Computed values

Calculations on Zr$_3$Br$_2$Cl$_4$ (P3m1) with r²SCAN+rVV10 yield an atomic volume of 23 A^3/atom. With r²SCAN+rVV10, we obtain for LiGeTe$_2$ (P-1) an atomic volume of 28 A^3/atom. Calculations on KNa$_2$Zn$_2$F$_7$ (I4/mmm) with r²SCAN yield an atomic volume of 13 A^3/atom. Calculations on ZrNbGe2Sb2 (P4mm) with r²SCAN yield an atomic volume of 20 A^3/atom.